Simulation summary

formula & space group & functional & result \\
\hline
La$_{3}$Sb$_{2}$S & P-3m1 & r2SCAN+rVV10 & DOS at E$_{F}$ with SOC 0.35 per eV per atom \\
Zr2MnOs3 & R-3m & r2SCAN & DOS at E$_{F}$ with SOC 0.69 per eV per atom; cohesive energy with SOC 6.75 eV per atom \\
Sc$_{2}$HfFe$_{9}$ & R-3m & r2SCAN & DOS at E$_{F}$ with SOC 0.55 per eV per atom; cohesive energy with SOC 4.72 eV per atom \\
Y$_{8}$CoIr$_{2}$ & C2/m & r2SCAN & DOS at E$_{F}$ with SOC 0.86 per eV per atom; cohesive energy with SOC 4.91 eV per atom \\
UTc$_{2}$Cu & P4/mmm & r2SCAN & DOS at E$_{F}$ with SOC 0.84 per eV per atom \\
Ag6UF12 & R-3, #148 & r2SCAN & DOS at E$_{F}$ with SOC 0.37 per eV per atom \\
YScTe$_{2}$ & Imm2 & r2SCAN+rVV10 & DOS at E$_{F}$ with SOC 0.34 per eV per atom \\
ZrSnS$_{2}$ & P6$_{3}$/mmc & r2SCAN & DOS at E$_{F}$ with SOC 0.34 per eV per atom \\
MgPtIn & P-62m & r2SCAN & DOS at E$_{F}$ with SOC 0.33 per eV per atom \\
TaPdPt$_{3}$ & C2/c & r2SCAN & DOS at E$_{F}$ with SOC 0.69 per eV per atom \\
Ba$_{2}$ZnBi$_{3}$ & Pmm2 & r2SCAN+rVV10 & DOS at E$_{F}$ with SOC 0.68 per eV per atom \\
V$_{2}$W$_{6}$Al & C2/m & r2SCAN & DOS at E$_{F}$ with SOC 0.56 per eV per atom; cohesive energy with SOC 6.52 eV per atom \\
Rh$_{2}$AuSn$_{4}$ & R-3m & r2SCAN & DOS at E$_{F}$ with SOC 0.38 per eV per atom \\
Ta$_{2}$RhGa$_{3}$ & P6$_{3}$/mmc & r2SCAN & DOS at E$_{F}$ with SOC 0.50 per eV per atom \\
Ca$_{2}$PdSn$_{2}$ & C2/m & r2SCAN & DOS at E$_{F}$ with SOC 0.38 per eV per atom \\
ScTiPt2 & Pmma & r2SCAN & DOS at E$_{F}$ with SOC 0.56 per eV per atom; cohesive energy with SOC 5.84 eV per atom \\
Mg2Au8Ge & Immm & r2SCAN & DOS at E$_{F}$ with SOC 0.29 per eV per atom \\
Ti$_{2}$Ir$_{3}$Al$_{2}$ & R-3m & r2SCAN & DOS at E$_{F}$ with SOC 0.39 per eV per atom; cohesive energy with SOC 6.04 eV per atom \\
TiOs3Be8 & P3m1 & r2SCAN & DOS at E$_{F}$ with SOC 0.36 per eV per atom; cohesive energy with SOC 5.31 eV per atom \\
Mg$_{2}$IrPt$_{9}$ & P4/mmm & r2SCAN & DOS at E$_{F}$ with SOC 0.88 per eV per atom; cohesive energy with SOC 5.05 eV per atom \\
Mg$_{8}$Pd$_{2}$Sn$_{3}$ & Cmmm & r2SCAN & DOS at E$_{F}$ with SOC 0.29 per eV per atom \\
Ba$_{2}$Pt$_{4}$Sn$_{3}$As & P-4m2 & r2SCAN & DOS at E$_{F}$ with SOC 0.52 per eV per atom \\
WRhIr$_{2}$ & Amm2 & r2SCAN & DOS at E$_{F}$ with SOC 0.59 per eV per atom; cohesive energy with SOC 6.75 eV per atom \\
Sr3Ag4Sn4 & Immm & r2SCAN & DOS at E$_{F}$ with SOC 0.41 per eV per atom \\
Ni3AuN & Cmmm, #65 & r2SCAN & DOS at E$_{F}$ with SOC 0.68 per eV per atom \\
BaSr5Bi4 & C2/m & r2SCAN+rVV10 & DOS at E$_{F}$ with SOC 0.04 per eV per atom \\
Ni$_{2}$AuIn & I-4m2 & r2SCAN & DOS at E$_{F}$ with SOC 0.52 per eV per atom \\
CaLaRhAu & Amm2 & r2SCAN & DOS at E$_{F}$ with SOC 0.54 per eV per atom \\
CsMnUTe3 & Cmcm & r2SCAN+rVV10 & DOS at E$_{F}$ with SOC 0.27 per eV per atom \\
YAu$_{4}$Zn$_{3}$ & R-3m & r2SCAN & DOS at E$_{F}$ with SOC 0.38 per eV per atom \\
Mg$_{3}$PdPt & Cmcm & r2SCAN & DOS at E$_{F}$ with SOC 0.31 per eV per atom \\
ZrPd$_{15}$Sn$_{4}$ & P4/mmm & r2SCAN & DOS at E$_{F}$ with SOC 0.20 per eV per atom \\